## MgNiRh2 [No. 119]
DFT-r2SCAN results
abs(CQ) for Ni: 0.747 MHz
position of the highest-frequency peak in the nickel NQR spectrum: 0.374 MHz

## RbLiTiO3 [No. 63]
DFT-r2SCAN results
abs(CQ) for Li: 0.051 MHz
position of the highest-frequency peak in the lithium NQR spectrum: 0.028 MHz
electric field gradient Vzz at Ti: 2.00 ×10²¹ V/m²
electric field gradient asymmetry η at the titanium nucleus: 0.62
abs(CQ) for Ti: 11.9 MHz
position of the highest-frequency peak in the titanium NQR spectrum: 2.45 MHz

## ThHTeBr [No. 160]
r2SCAN+rVV10 results
abs(CQ) for Br: 7.86 MHz
position of the highest-frequency peak in the bromine NQR spectrum: 3.93 MHz

## Sc2NiGe2 [P4/mbm]
DFT-r2SCAN results
abs(CQ) for Ni: 24.4 MHz
position of the highest-frequency peak in the nickel NQR spectrum: 12.2 MHz
electric field gradient Vzz at Ge: -9.89 ×10²¹ V/m²
electric field gradient asymmetry η at the germanium nucleus: 0.67
abs(CQ) for Ge: 46.9 MHz
position of the highest-frequency peak in the germanium NQR spectrum: 7.52 MHz